First-principles data

formula; system; functional; remark; static energy of sublimation ΔE_sub, phonons and molecular vibrations excluded [kJ/mol]; ΔH_subl at 298 K (est., static energy less 2RT) [kJ/mol]
solid Zn(tmeda)(C4H7)2 (C4H7 has SMILES [CH-]=C(C)C); molecular crystal in the P21/c structure, primitive cell of 4 formula units; r2SCAN+rVV10//rev-vdW-DF2; the same calculation in rev-vdW-DF2 missed its lab check on differences between like compounds; 129.2; 124.2